First-principles data

| compound | case | functional | remark | QCC C_Q for In-115 [MHz] | electric-field-gradient (EFG) asymmetry η |
|---|---|---|---|---|---|
| amorphous indium gallium oxide with an atomic In:Ga ratio of 2:1 | In atom (bonded to 6 O; 3.77 Å from the defect) at interstitial H (charge -1; as H on metal; nearest metals In at 1.7 Å, Ga at 2.6 Å, In at 2.8 Å, In at 3.0 Å and In at 3.4 Å) | r2SCAN | such values missed their lab check, which had only other elements; a learned potential made the glass; usually not the lowest form at this charge; includes a lasting rearrangement of the glass | 178 | 0.89 |